First-principles data

Compound	Case	Theory	Remark	Result
Si	gold interstitial (Auᵢ), net spin 1 μB at charge 0 and 0 μB at charge -1, in a metastable form at charge 0	DFT (r2SCAN)	one charge is never the lowest (negative U); the carrier changes its orbital on the way; one vibration describes it poorly; from an extrapolated curve; such barriers missed their lab check, and real ones can be far lower	Marcus capture barrier (electron capture at charge 0) 0.21 eV; Marcus capture barrier (hole capture at charge -1) 0.01 eV
aqueous reaction HCl + [Si(OH)3(OIn(OH)3)]⁻ → Si(OH)4 + [InCl(OH)3]⁻	undissociated molecules at 1 mol/L in pure water, no explicit solvent	ωB97M-V/SMD//B3LYP-D4	checked against only a few measurements	Gibbs energy of reaction at 25 °C -76.3 kJ/mol; electronic energy of reaction -66.7 kJ/mol
layered hexagonal Al₀.₇₅Sc₀.₂₅N alloyed with B (8.33% of the cation sublattice), flat layers imposed	clamped to the wurtzite phase's (0001) plane at -3% biaxial strain, one quasi-random Al32Sc12B4N48 cell	DFT (LDA)	the same calculation in HSE06 missed its lab check	calculated band gap (counting any defect levels) 2.02 eV
N at the (10-13)[1-210] symmetric tilt grain boundary in hcp Ru	interstitial, 2.25 solute atoms per nm²	PBEsol + Landauer transport	the same calculation in r2SCAN missed its lab check on pure metals' clean boundaries; may not be converged	specific resistance added to the clean boundary's 0.069 fΩ m²; specific resistance 0.389 fΩ m²; mean electron reflection probability 40.5 %; Landauer conductance per area 1.040 ×10¹⁵ S/m²